| Compound | Space group | Case | Method | Valence band maximum below the vacuum level [eV] |
|---|---|---|---|---|
| Zn$_2$GeS$_4$ (101) | #121 | - | r²SCAN | 6.5 |
| BaMn$_2$O$_3$ (010) | #71 | - | r²SCAN | 3.3 |
| LiTi$_2$Cl$_6$ (0001) | #162 | - | r2SCAN+rVV10 | 5.2 |
| α-AgGaO2 | R-3m | (01-12) surface | r2SCAN+U | 5.5 |
| Ni4Ta2O9 | P-3c1 | (0001) surface | r²SCAN | 5.1 |
| CaGa$_2$O$_4$ (10$\bar{1}$) | #4 | - | r²SCAN | 6.8 |
| Mg2GeS4 | Pnma | (100) surface | r²SCAN | 6.8 |
| Zn2TeS | P3m1 | (11-20) surface | r2SCAN+rVV10 | 5.3 |